Q: What does HSE06+D3(BJ) give for a neutral O interstitial in Sn2S3Te in P1 (24-atom cell, from the pure elements) (remark: doubtful: it includes the strain energy of another functional's geometry)?
A: The defect formation energy is -1.01 eV.

Q: What does DFT-PBEsol give for the point defect As_Sb (site 6 of 8) in triclinic ordered In₀.₂₅Ga₀.₃₇₅Al₀.₃₇₅Sb in P1, triclinic (sublattice concentration 1/16)?
A: The calculated electronic gap between occupied and empty levels is 0.044 eV.